[r2SCAN meta-GGA] Cu6TaNbS8 in P-4m2, (001) surface, ending in half a plane of Cu over 4 S, from the bulk band edges: electron affinity = 2.9 eV
[r²SCAN+U] orthorhombic V2SiO4 in #62, (110) face, terminated by 2 O, with SiO, O, V and 2 V beneath, from the bulk band edges: electron affinity = 2.6 eV